First-principles data

clean InP(110), Cl atom (bonded to Mo; Cl-Mo 2.42 Å) of intact adsorbed MoO2Cl2, θ = 0.68 nm⁻² by r²SCAN ΔSCF on r²SCAN+rVV10 geometries (remark: not checked against measurements) => initial-state contribution to the Cl 2p3/2 core-level shift relative to Cl bonded to Mo in gas-phase MoO₂Cl₂ -1.46 eV